DFT results

r2SCAN shifted to the HSE06 gap + SOC gives Bi(TeO3)I in P21/c an energy at which direct absorption first reaches 1 per micrometre of 2.94 eV, a calculated optical absorption onset relative to E_g of 0.05 eV, an energy at which direct absorption first reaches 10 per micrometre of 3.27 eV, an optical absorption coefficient for vertical transitions at a wavelength of 589 nm of 0.00 per μm and a photovoltaic efficiency limit of a 0.5 μm film from direct optical transitions of 5.0 %.